First-principles data

formula	space group	system	theory	remark	net moment [μB/atom]
Cs2Fe3ZrF12	R-3m	-	DFT-PBE	doubtful	0.67
Ba4FeNiO8	Pc	+2.25% biaxial strain in the (001) plane	DFT-PBE	-	0.42